Calculated properties

| Compound | Case | Method | Remark | Adsorbed-product state energy with respect to the isolated reactants [eV] | Reaction energy from the separated reactants to the separated products [eV] |
|---|---|---|---|---|---|
| a-HfO₂ with 6.7 F/nm² | reaction Ru(tmm)(CO)3 → Ru(tmm)(CO)2* + CO (Ru(tmm)(CO)3 = tricarbonyl(trimethylenemethane)ruthenium) at a full inhibitor layer of butanethiol (bound by BuSH + F* → C4H9S* + HF; 4.2 per nm²), 1.19 nm² of surface per supercell | HSE06-D3(BJ)//r2SCAN+rVV10 | not checked against measurements; a surface atom is drawn up, over an unknown barrier; one patch of a glass that a learned potential made; the slab has a lower form | 2.37 | 2.38 |